Computed values

## tetragonal CaSbY (P4/nmm, tetragonal), in the CaScSb lattice
HSE06 results
theoretical electronic band gap: 0.0 eV

## rhombohedral S₁₂TeY₆ (R3̄, rhombohedral)
PBEsol results
elastic constant C44: 28.91 GPa
Poisson's ratio (Voigt–Reuss–Hill average): 0.338
speed of sound (longitudinal, polycrystalline): 5.012 km/s
shear sound speed (polycrystalline): 2.477 km/s
elastic Debye temperature θD: 290.6 K

## tetragonal ordered Ir₂Ge₀.₅Si₀.₅ (P4mm, tetragonal)
vdW-DF3-opt2 results
electronic density of states near the Fermi level (within about 0.2 eV): 1.069 states/eV per atom

## orthorhombic HfNiSi₃Ti (Amm2, orthorhombic)
vdW-DF3-opt2 results
mean atomic volume: 15 A^3/atom

## Na3LiSr2Se4 (Cm)
PBEsol results
speed of sound (longitudinal, polycrystalline): 4.005 km/s
shear sound speed (polycrystalline): 2.296 km/s
elastic Debye temperature θD: 255.6 K

## rhombohedral Sc₂S₃ (scandium sesquisulfide) (R3̄c, rhombohedral), biaxial ε∥ = -0.8%, (112̄0) plane
RS-DDH results
theoretical minimum vertical band gap: 2.719 eV
measured: unstrained Sc2S3 (Fddd): band gap = 2.8 eV

## AlGaO2Cl2 (Pmm2)
r2SCAN+rVV10 results
conduction-band effective mass: 0.44 m₀

## trigonal ZrW₂O₈ (zirconium tungstate) (P3̄m1, trigonal)
MS-B86bl results
remark: doubtful: it includes the strain energy of another functional's geometry
enthalpy of formation: -2.3 eV atom⁻¹

## rhombohedral ordered Mg₀.₂Zn₀.₈Se₀.₄Te₀.₆ (R3m, rhombohedral), under uniaxial strain of -1% in the [11̄00] direction
r2SCAN results
lowest zone-center optical phonon frequency (negative if imaginary): 28.31 cm-1

## cubic AlCu₇ (Fm3̄m, cubic)
AM05 results
electronic density of states near the Fermi level (within about 0.2 eV): 0.262 states/eV per atom

## CsSnF2Br (Cm), +1.5% uniaxial strain along [010], other dimensions held
PBEsol+D3(BJ) results
strain energy: 0.313 meV atom⁻¹
uniaxial stress (+ tensile, − compressive): 0.462 GPa

## tetragonal MgIn₂Se₄ (magnesium indium selenide) (I4̄, tetragonal)
PBEsol results
remark: without LO-TO splitting
highest-frequency Γ mode without LO–TO splitting: 287 cm-1